According to Stillinger-Weber (force field), hexagonal Zn3HgS4 (P6_3mc, hexagonal) has an energy of mixing from ZnS and HgS in the P63mc structure of 7.703 meV/atom.